## Lu2InF7 in Cmmm
r²SCAN results
electron effective mass: 0.97 mₑ

## Ti₃Pt₃Ge₂C in No. 119
PBEsol results
remark: doubtful
electron effective mass: 0.41 mₑ